Calculated properties

Task: estimate the r²SCAN result for germanium atom replacing ruthenium at the Σ3 [1-10](111) symmetric tilt grain boundary in RuAl of CsCl type (most energetically favourable site, 1 impurity atom per 0.62 nm²).
Answer: shortest Ge-Ru distance from the solute 2.38 Å, shortest Ge-Al distance from the solute 2.56 Å, Bader charge of the Ge solute -0.75 e and Voronoi volume of the Ge solute 13.9 Å³